{"formula": "hexagonal diamond Si", "sg": "P6_3/mmc, #194", "case": "substitutional vanadium, 1 out of 36", "xc": "MS-B86bl", "remark": "doubtful: it includes the strain energy of another functional's geometry", "substitution energy E_sub [eV]": 3.13}
{"formula": "rubidium rhodium hydride (Rb3RhH6)", "sg": "Fm-3m, #225", "case": "Cs incorporated on the Rb sublattice (Cs_Rb) (6-fold site), 1 out of 12", "xc": "WC", "remark": "doubtful: it includes the strain energy of another functional's geometry", "substitution energy E_sub [eV]": 0.06}